Computed values

CaWO4 (C2/c), Mg substituting for Ca, 1 in 4
functional: optB88-vdW
remark: doubtful: it includes the strain energy of another functional's geometry
substitution energy: 2.20 eV

CuPdLaCa (F-43m), Ba replacing La, substitution level 1/8
functional: r²SCAN+SOC
remark: doubtful
substitution energy: 0.75 eV

PdCo2Ti8Sb4 (C2), Ta replacing Ti, substitution level 1/16
functional: r²SCAN+SOC
remark: doubtful: it includes the strain energy of another functional's geometry
substitution energy: 0.66 eV

Ni12Pt2Ge7 (P-6), In replacing Ge (site 1 of 3), substitution level 1/14
functional: DFT (LDA)
remark: doubtful: it includes the strain energy of another functional's geometry
substitution energy: 1.34 eV